Calculated properties

Crystal; Method; Remark; Activation energy for adatom hopping along the easiest direction [eV]
a single Cl adatom on W(110); DFT-PBEsol; the same calculation in r2SCAN+rVV10 missed its lab check on barriers; 0.218
adsorbed Ir monomer on Mo(110) stretched biaxially by 3%; DFT-PBEsol; not checked against measurements; 0.782